Formula  Symmetry  Case  measured  Functional  Remark  Result
orthorhombic AgFeO6Pb2Sr2  Pnc2, orthorhombic  -  -  r2SCAN+U  -  ΔH_f -1.91 eV per atom
hexagonal AlB6Ti2  P6/mmm, hexagonal  -  -  the RPA on formation and cohesion (on r2SCAN's orbitals)  -  E_coh (RPA) 5.79 eV per atom
Y2MgZrO6  P21/c  -  -  DFT (r2SCAN)  -  bulk modulus B_0 157 GPa
orthorhombic CCo2SiY2  Immm, orthorhombic  -  -  DFT (r2SCAN)  -  largest atomic magnetic moment 0.82 μ_B; spontaneous magnetization 0.00 T; abs((N_↑ − N_↓)/(N_↑ + N_↓)) at E_F 0.00 %; lowest energy among non-FM spin configurations, referenced to FM -34 meV per magnetic atom
Ta2GaN  P63/mmc  -  -  DFT (r2SCAN)  -  bulk modulus B_0 234 GPa
monoclinic NNb2O5Y  P2_1/c, monoclinic  -  -  DFT (r2SCAN)  -  bulk modulus B_0 165 GPa
SrV3O8  Cm  -  -  DFT (r2SCAN)  the magnetic order is undecided  net magnetic moment μ 0.08 Bohr magnetons per atom
tetragonal SrCo2V2O8 (strontium cobalt vanadate)  I4_1cd, tetragonal  -  -  r2SCAN+U  -  largest atomic magnetic moment 2.58 μ_B; spontaneous magnetization 0.00 T; lowest energy among non-FM spin configurations, referenced to FM -14 meV per magnetic atom
(110) cubic BiCa3P surface  Pm-3m, cubic  -  -  r2SCAN+rVV10  -  γ_surf 0.54 J/m²
rock-salt barium oxide  -  -  formation enthalpy = -548.1 kJ/mol (cubic, 298 K)  r2SCAN+rVV10  -  ΔH_f -2.83 eV per atom
Ca2Si2AsP3  C2  -  -  AFQMC on cohesion (with the RPA's size correction)  -  AFQMC atomization energy per atom 4.08 eV per atom; relative correlation contribution to the cohesive energy 43.3 %
triclinic F7Li4Sc  P-1, triclinic  -  -  DFT (r2SCAN)  -  bulk modulus B_0 32 GPa
Ti2CrRh  P4/mmm  (211) surface  -  DFT (r2SCAN)  -  work function φ 3.72 eV
orthorhombic Ir2SiY2  Immm, orthorhombic  -  -  the RPA on formation and cohesion (on r2SCAN's orbitals)  -  E_f (RPA) -0.96 eV per atom; E_coh (RPA) 6.46 eV per atom
monoclinic Ba3Ca2N6Si2  C2/c, monoclinic  -  -  diffusion Monte Carlo on cohesion (with LDA's fixed nodes)  -  E_coh (DMC) 4.87 eV per atom
orthorhombic CuSnZr  Pnma, orthorhombic  -  -  DFT (r2SCAN)  -  shear modulus μ 57 GPa; modulus of elasticity in tension 149 GPa